Simulation summary

InGaAl4B2P8 [Pm, #6]
functional: PBE+D3(BJ)
harmonic mean of the directional hole effective masses: 0.296 m_e

arsenic selenide [C2/m], freestanding sheet, 2 layers
functional: LDA
remark: doubtful
harmonic mean of the directional hole effective masses: 0.276 m_e

InGaSeTe [Cm]
functional: PBE+D3(BJ)
harmonic mean of the directional hole effective masses: 0.150 m_e

SnSiO<sub>4</sub> [P2<sub>1</sub>]
functional: PBE
remark: doubtful
harmonic mean of the directional hole effective masses: 5.601 m_e

BiSbSeTe<sub>2</sub> [R3m]
functional: r2SCAN+D3(BJ)
harmonic mean of the directional hole effective masses: 0.144 m_e

Cd<sub>4</sub>SnSiO<sub>8</sub> [P2/m]
functional: PBEsol
remark: doubtful
harmonic mean of the directional hole effective masses: 5.046 m_e

GaAlS<sub>3</sub> [Cc]
functional: PBEsol
remark: doubtful
harmonic mean of the directional hole effective masses: 0.895 m_e

Cs<sub>4</sub>ZnHgCl<sub>8</sub> [Pm]
functional: PBEsol
remark: doubtful
harmonic mean of the directional hole effective masses: 1.241 m_e

HfZrS<sub>4</sub> [P2<sub>1</sub>/m]
functional: vdW-DF
harmonic mean of the directional hole effective masses: 0.644 m_e

InGaS<sub>2</sub> [R3m]
functional: rev-vdW-DF2
harmonic mean of the directional hole effective masses: 0.257 m_e

InAlO3 [C2/m]
functional: PBEsol
remark: doubtful
harmonic mean of the directional hole effective masses: 3.193 m_e

Cd<sub>4</sub>STe<sub>2</sub>Se [Pmm2]
functional: PBEsol+D3
harmonic mean of the directional hole effective masses: 0.134 m_e

Ga<sub>3</sub>AlP<sub>4</sub> [Amm2]
functional: PBEsol
harmonic mean of the directional hole effective masses: 0.235 m_e
ω<sub>max</sub>(Γ) of the simulation cell: 437.8 cm^-1

HfSnSe2S2 [Cm]
functional: PBE+D3(BJ)
harmonic mean of the directional hole effective masses: 0.302 m_e
mixing energy relative to HfSnS<sub>4</sub> and HfSnSe<sub>4</sub> in the P3m1 structure: 3.338 meV/atom

Sb<sub>4</sub>S<sub>3</sub>Se<sub>3</sub> [P2/m], freestanding sheet, 3 layers
functional: r2SCAN+D3(BJ)
harmonic mean of the directional hole effective masses: 1.192 m_e

Cd<sub>6</sub>SeS<sub>5</sub> [P31m]
functional: PBEsol+D3
harmonic mean of the directional hole effective masses: 0.325 m_e
mixing energy relative to CdSe and CdS in the P63mc structure: 1.037 meV/atom

Na<sub>6</sub>AsPS<sub>4</sub>Se<sub>4</sub> [P1]
functional: LDA
harmonic mean of the directional hole effective masses: 0.822 m_e

Mo4SSe7 [Cm], sheet, 1 layer
functional: rev-vdW-DF2
harmonic mean of the directional hole effective masses: 0.658 m_e

Hf<sub>2</sub>ZrTiO<sub>8</sub> [C222]
functional: PBEsol
remark: doubtful
harmonic mean of the directional hole effective masses: 2.791 m_e

LaSiGeNbO<sub>8</sub> [I-4m2]
functional: r2SCAN
harmonic mean of the directional hole effective masses: 1.247 m_e
G<sub>VRH</sub>: 72.73 GPa
Hill Young's modulus E<sub>H</sub>: 193.5 GPa
C<sub>11</sub>: 345.4 GPa
C<sub>12</sub>: 58.49 GPa
C<sub>13</sub>: 133.1 GPa

Hf<sub>3</sub>ZrSe<sub>8</sub>, freestanding sheet
functional: r2SCAN
harmonic mean of the directional hole effective masses: 0.198 m_e

PbI2 [Cmce]
functional: LDA
harmonic mean of the directional hole effective masses: 0.785 m_e

TiSiO4 [C2]
functional: PBE
remark: doubtful
harmonic mean of the directional hole effective masses: 1.729 m_e

GaTeCl [Pnnm], freestanding sheet, 1 layer
functional: PBE+D3(BJ)
harmonic mean of the directional hole effective masses: 0.339 m_e